Q: What does r²SCAN+rVV10 give for an S atom (bonded to H and C, and to Ir of the surface) of intact adsorbed EtSH on p(2×2)-O/Ir(111) (0.25 ML, fcc hollow) (coverage 0.98 per nm²)?
A: The bond length S-H is 1.35 Å, the bond length S-C is 1.83 Å, the bond length S-Ir (to the surface) is 2.32 Å and the height above the adsorbate-free surface's top heavy atom is 1.2 Å.

Q: What does r²SCAN+rVV10 give for an S atom (in SH; bonded to H, and to Al of the surface) of reacted H2S (split into SH (on Al) and H (on O)) on clean a-Al₂O₃ slab (coverage 0.90 per nm²) (remark: one small patch, and a learned potential made the glass; other products may be lower)?
A: The bond length S-H is 1.34 Å, the bond length S-Al (to the surface) is 2.21 Å and the height above the adsorbate-free surface's top heavy atom is 2.0 Å.

Q: What does r²SCAN+rVV10 give for an S atom (in a molecule with no bond to the surface; bonded to H and C; accepting an H bond from O) of intact adsorbed EtSH on amorphous SiO2 with 4.1 OH per nm² (coverage 0.69 per nm²) (remark: one small patch, and a learned potential made the glass; the surface is metastable, as it has a lower form)?
A: The bond length S-H is 1.35 Å, the bond length S-C is 1.83 Å, the hydrogen-bond length from H to its acceptor (accepted from O) is 2.18 Å and the height above the adsorbate-free surface's top heavy atom is 0.3 Å.

Task: estimate the r²SCAN+rVV10 result for an S atom (bonded to H and C, and to Hf of the surface) of intact adsorbed EtSH on fluorinated monoclinic HfO₂(1̄11) with a surface F density of 18.3 × 10¹⁴ cm⁻² (coverage 0.76 per nm²) (remark: the surface is metastable, as it has a lower form; a bond of the surface opens).
Answer: bond length S-H 1.34 Å, bond length S-C 1.83 Å, bond length S-Hf (to the surface) 2.91 Å and height above the adsorbate-free surface's top heavy atom 0.7 Å

Q: What does r²SCAN+rVV10 give for an S atom (bonded to H and C, and to Ti of the surface) of intact adsorbed HexSH on bare TiN(100) (coverage 0.86 per nm²)?
A: The bond length S-H is 1.35 Å, the bond length S-C is 1.83 Å, the bond length S-Ti (to the surface) is 2.69 Å and the height above the adsorbate-free surface's top heavy atom is 2.6 Å.

Q: What does r²SCAN+rVV10 give for an S atom (bonded to H and C, and to Ni of the surface) of intact adsorbed MeSH on clean NiAl(110) (coverage 1.08 per nm²)?
A: The bond length S-H is 1.35 Å, the bond length S-C is 1.82 Å, the bond length S-Ni (to the surface) is 2.24 Å and the height above the adsorbate-free surface's top heavy atom is 2.3 Å.

Task: estimate the r²SCAN+rVV10 result for an S atom (in SH; bonded to H, and to 3 Mo of the surface) of reacted H2S (split into SH (on Mo) and H (on Mo)) on O(2×1)/Mo(110) with threefold-hollow adsorption at θ_O = 0.5 (coverage 0.89 per nm²) (remark: other products may be lower).
Answer: bond length S-H 1.36 Å, shortest bond length S-Mo (to the surface) 2.48 Å, longest bond length S-Mo (to the surface) 2.73 Å and height above the adsorbate-free surface's top heavy atom 0.9 Å